Simulation summary

| compound | space group | system | method | result |
|---|---|---|---|---|
| tetragonal Al1 B4 N5 | I-4m2, tetragonal | ε_[110] = +2%, uniaxial | GFN1-xTB (tight binding) | energy relative to the unstrained structure 3.940 meV per atom; uniaxial stress (tension positive) 9.209 GPa |
| hexagonal S2 V1 | P63/mmc, hexagonal | in the unit cell of NbS2 | HSE06+D3(BJ) | wavenumber of the lowest-lying optical phonon at the Brillouin zone centre (negative if imaginary) 30.82 cm⁻¹ |